Computed values

| crystal | space group | functional | result |
|---|---|---|---|
| BaY2Ni4Ga2 | C2/m | r2SCAN meta-GGA | B<sub>0</sub> 83 GPa |
| V2RhIr9 | P4/mmm | r2SCAN meta-GGA | bare conduction-electron plasma energy E<sub>p</sub> 5.17 eV; minimum unscreened plasma energy over polarizations 4.08 eV; Q<sub>LSP</sub> (−ε′/ε″) at 633 nm 0.29; total solar absorptance of an opaque surface 26 %; daylight transmission at 10 nm thickness 8 %; hyperbolic bandwidth 0.00 eV |
| C₇H₃CdNO₄ | P2₁/c | r2SCAN+rVV10 | elastic tensor component C<sub>46</sub> -5.6 GPa |
| Cs<sub>3</sub>OAt | P6<sub>3</sub>/mmc, No. 194 | r2SCAN+rVV10 | elastic tensor component C<sub>11</sub> 21.4 GPa; elastic tensor component C<sub>12</sub> 7.7 GPa; elastic tensor component C<sub>13</sub> 4.2 GPa; elastic tensor component C<sub>33</sub> 32.0 GPa; elastic tensor component C<sub>44</sub> 5.3 GPa |